Calculated properties

With r²SCAN+rVV10, we obtain for Mn(C₄H₄N₈)(OH)₂·4H₂O (P1̄) a magnetic moment of 0.09 μB/atom.

Calculations on Co1 Er2 Ge4 Ru3 (P4̄m2) with DFT (r2SCAN) (remark: 4f moments left out) yield a magnetic moment of 0.00 μB/atom.

Calculations on Ca3AsCl3 (Pm-3m) with DFT (r2SCAN) yield a magnetic moment of 0.00 μB/atom.

Calculations on Co3 Pt3 Ti2 (Pmmm) with DFT (r2SCAN) yield a magnetic moment of 0.34 μB/atom.

With DFT (r2SCAN), we obtain for N6 Ti4 Y1 (Cmcm) a magnetic moment of 0.00 μB/atom.

With DFT (r2SCAN), we obtain for BaCo5P3 (Cmcm) (remark: the magnetic order is undecided) a magnetic moment of 0.33 μB/atom.

Calculations on Cd2 Se4 Sn1 (I4̄) with r²SCAN+rVV10 yield a magnetic moment of 0.00 μB/atom.

With DFT (r2SCAN), we obtain for As1 Mg1 P1 Si1 (Cc) a magnetic moment of 0.00 μB/atom.